1. Ba3CaTe4 [Cmmm]: HSE06 E_form -2.0 eV per atom
2. Mo2RhNi [Pmmm]: MACE-MPA-0 (machine-learned potential) E_form -0.1 eV per atom
3. Ta5TiC3 [P3m1]: PBEsol E_form -0.7 eV per atom
4. Sn2CGe [P-4m2]: r2SCAN E_form 0.6 eV per atom
5. Mg2Hg4Te3Se3 [P1]: HSE06 E_form -0.6 eV per atom
6. Cd5SnS5Te [P3m1]: optB88-vdW E_form -0.5 eV per atom
7. LaYPtGe [Amm2]: optB86b-vdW E_form -1.0 eV per atom
8. Al2B6N5P3 [P3m1]: PBEsol E_form -0.6 eV per atom
9. Ti3Ta3Si4 [Amm2]: r2SCAN E_form -0.8 eV per atom
10. Mg3GaN3 [P4/mmm]: HSE06 E_form -0.4 eV per atom
11. SnGeSi4 [P3m1]: optB88-vdW (remark: doubtful: it includes the strain energy of another functional's geometry) E_form 0.1 eV per atom
12. MoPd3 [P63/mmc]: PET-OMAD-S (machine-learned potential) E_form 0.0 eV per atom
13. Hf3Ru2Au [P4/mmm]: WC (remark: doubtful: it includes the strain energy of another functional's geometry) E_form -0.7 eV per atom
14. Sc3NiGa3Ge2 [P-62m]: LAK (remark: doubtful: the cell isn't fully relaxed) E_form -0.6 eV per atom
15. LaRuIrP2 [I-4m2]: HSE06 E_form -1.2 eV per atom
16. Na6OTe2 [Fm-3m]: r2SCAN E_form -1.2 eV per atom